Computed values

alpha-AlF₃ (R3̄c, #167), W-on-Al substitution; DD-RSH-CAM (remark: spin-orbit coupling matters here, and is left out; less sure for a partly filled d or f shell; a charge may not be stable; an unsure finite-size correction; the host's gap may be too wide); transition level above valence band (-4/-5): 15.48 eV; transition level below conduction band (-4/-5): 0.04 eV